| compound | symmetry | functional | result |
|---|---|---|---|
| Mg2Co3Ga5 | C2/c | r2SCAN meta-GGA | mean Bader atomic volume of magnesium 6.0 Å³; mean Bader atomic volume of cobalt 16.1 Å³; mean Bader atomic volume of gallium 17.0 Å³ |
| SrAu9Sn2 | R-3m | r2SCAN meta-GGA | mean Bader atomic volume of strontium 19.0 Å³; mean Bader atomic volume of gold 21.1 Å³; mean Bader atomic volume of tin 23.3 Å³ |
| orthorhombic CaPd3Sn2 | Pnma | r2SCAN meta-GGA | mean Bader atomic volume of calcium 13.4 Å³; mean Bader atomic volume of palladium 20.8 Å³; mean Bader atomic volume of tin 20.7 Å³ |
| monoclinic CoPtCl6 | C2/c | r2SCAN+U+rVV10 | mean Bader atomic volume of cobalt 10.4 Å³; mean Bader atomic volume of platinum 14.2 Å³; mean Bader atomic volume of chlorine 26.0 Å³ |
| rhombohedral Cs4LaAc3S8 | R-3m | r2SCAN+rVV10 | mean Bader atomic volume of cesium 38.8 Å³; mean Bader atomic volume of lanthanum 22.1 Å³; mean Bader atomic volume of actinium 25.3 Å³; mean Bader atomic volume of sulfur 36.4 Å³ |
| monoclinic C18H8Cl2CuI2N2O2 | P21/c | r2SCAN+rVV10 | mean Bader atomic volume of chlorine 29.2 Å³ |
| triclinic C12H13O9Rb | P-1 | r2SCAN+rVV10 | mean Bader atomic volume of rubidium 27.3 Å³; mean Bader atomic volume of hydrogen 4.3 Å³; mean Bader atomic volume of carbon 6.7 Å³; mean Bader atomic volume of oxygen 16.7 Å³ |
| monoclinic Rb3OF | C2/c | r2SCAN+rVV10 | mean Bader atomic volume of rubidium 29.5 Å³; mean Bader atomic volume of oxygen 22.5 Å³; mean Bader atomic volume of fluorine 18.8 Å³ |
| K3SbSe3 | P213 | r2SCAN+rVV10 | mean Bader atomic volume of potassium 22.1 Å³; mean Bader atomic volume of antimony 32.6 Å³; mean Bader atomic volume of selenium 43.3 Å³ |
| monoclinic Hg2SiF5 | Cm | r2SCAN+rVV10 | mean Bader atomic volume of mercury 27.5 Å³; mean Bader atomic volume of silicon 2.5 Å³; mean Bader atomic volume of fluorine 15.7 Å³ |
| tetragonal Ta2Se | P4/nmm | r2SCAN+rVV10 | mean Bader atomic volume of tantalum 16.4 Å³; mean Bader atomic volume of selenium 23.7 Å³ |
| tetragonal PrCo9Si4 | I4/mcm | r2SCAN meta-GGA | mean Bader atomic volume of praseodymium 17.9 Å³; mean Bader atomic volume of cobalt 11.6 Å³; mean Bader atomic volume of silicon 12.4 Å³ |
| Rb4SeS | R-3m | r2SCAN+rVV10 | mean Bader atomic volume of rubidium 31.1 Å³; mean Bader atomic volume of selenium 52.3 Å³; mean Bader atomic volume of sulfur 46.6 Å³ |
| tetragonal Ag2GeP2 | I-42d | r2SCAN meta-GGA | mean Bader atomic volume of silver 20.1 Å³; mean Bader atomic volume of germanium 15.2 Å³; mean Bader atomic volume of phosphorus 20.4 Å³ |
| cubic MgVFe4 | F-43m | r2SCAN meta-GGA | mean Bader atomic volume of magnesium 5.5 Å³; mean Bader atomic volume of vanadium 13.4 Å³; mean Bader atomic volume of iron 15.4 Å³ |
| tetragonal Cs4Pb3F10 | I4/mmm | r2SCAN meta-GGA | mean Bader atomic volume of cesium 37.8 Å³; mean Bader atomic volume of lead 20.8 Å³; mean Bader atomic volume of fluorine 18.0 Å³ |